Simulation summary

NiSi (space group Pmmn, #59), Al(Si), dopant: Al, 25% by r2SCAN => mean density of states in a window of roughly ±0.4 eV centred on EF 0.205 states/eV per atom
Zr₂Ir₃Ni₃ (space group Pmmm, #47), Fe(Ir) (site 3 of 3), dopant: Fe, 16.7% by HISS => mean density of states in a window of roughly ±0.4 eV centred on EF 0.201 states/eV per atom, spin polarization near the Fermi level -45.87 %, total magnetic moment per cell 6.311 Bohr magnetons, largest local magnetic moment (spin contribution) 3.288 Bohr magnetons
Sc2Sn3Bi (space group I41/amd), neutral Bi-on-Sc antisite, 24-atom cell by PBEsol => mean density of states in a window of roughly ±0.4 eV centred on EF 0.515 states/eV per atom
Li₂UN₂ (space group P-3m1, #164), P(N), substitution level 1/18 by r2SCAN => mean density of states in a window of roughly ±0.4 eV centred on EF 0.367 states/eV per atom, spin polarization near the Fermi level 95.19 %, total magnetic moment per cell 18 Bohr magnetons, largest local magnetic moment (spin contribution) 1.670 Bohr magnetons
AgCu₃Al₆ (space group P3m1, #156), Hg(Al) (site 2 of 6), substitution level 1/18 by PBEsol => mean density of states in a window of roughly ±0.4 eV centred on EF 0.296 states/eV per atom
Ag₃GaBi₃S₈ (space group R-3m, #166), Ga(Ag) (q = 0), 30-atom simulation cell by r2SCAN+D3(BJ)-ATM => mean density of states in a window of roughly ±0.4 eV centred on EF 0.073 states/eV per atom
La₄BiAs₂Te (space group P2/m, #10), Va(Bi) (q = 0), 32-atom simulation cell by r2SCAN+D3(BJ)-ATM => mean density of states in a window of roughly ±0.4 eV centred on EF 0.441 states/eV per atom
VRh₂Ga (space group I4/mmm, #139), Va(V) (q = 0), 32-atom simulation cell by PBEsol => mean density of states in a window of roughly ±0.4 eV centred on EF 0.774 states/eV per atom, total magnetic moment per cell 0.000 Bohr magnetons, largest local magnetic moment (spin contribution) 0.000 Bohr magnetons
Zr4AuN3 (space group P63/mmc), S substituting for N (site 2 of 2), 1 in 18 by r2SCAN-L => mean density of states in a window of roughly ±0.4 eV centred on EF 0.440 states/eV per atom
TiCoNiZn (space group F-43m, #216), Zn(Ti) (q = 0), 32-atom simulation cell by PBEsol => mean density of states in a window of roughly ±0.4 eV centred on EF 0.724 states/eV per atom
Sr₂AuBi (space group P4/mmm, #123), Va(Sr) (q = 0), 32-atom simulation cell by PBEsol => mean density of states in a window of roughly ±0.4 eV centred on EF 0.342 states/eV per atom
MoAl5 (space group P6322), Pd substituting for Al (site 3 of 3), 1 in 40 by r2SCAN => mean density of states in a window of roughly ±0.4 eV centred on EF 0.232 states/eV per atom